4H-SiC (space group P63mc, hexagonal), complex formed by O on the C site and Sc on the Si site, in its lowest form at each charge by DFT-HSE06 (remark: a charge isn't stable at this strain; not checked against measurements) => ΔE_form (-2% biaxial strain, (001) plane, q = 0) 545 meV